Q: What does RPBE ΔSCF on r²SCAN+rVV10 geometries give for a surface Ru atom (bonded to 6 Al and 4 Ru, and to O of the adsorbate; 0.2 Å above the adsorbate-free surface's top heavy atom; one of 2 alike) beside intact adsorbed O2 on bare RuAl(110) (coverage 1.00 per nm²) (remark: its lab check passed, but had no case like this; its calibration, in a metal, may not carry over; at best metastable, as a reacted form is lower)?
A: The core-level Ru 3d5/2 binding energy (from the Fermi level, calibrated to one measured line) is 279.27 eV.

Q: What does r²SCAN ΔSCF on r²SCAN+rVV10 geometries give for a surface Ru atom (bonded to 4 H and 9 Ru; 0.1 Å above the adsorbate-free surface's top heavy atom) beside reacted Br2 (split into 2 × Br (on Ru)) on H/Ru(0001) (1 ML, fcc hollow) (0.99 nm⁻² coverage) (remark: other products may be lower)?
A: The core-level Ru 3d5/2 binding energy (from the Fermi level, calibrated to one measured line) is 279.96 eV, the core-level Ru 3d5/2 binding-energy shift (relative to the substrate's own line) is -0.03 eV, the initial-state part of the Ru 3d5/2 shift (relative to the substrate's own line) is -0.16 eV and the final-state (screening) part of the Ru 3d5/2 shift (relative to the substrate's own line) is 0.13 eV.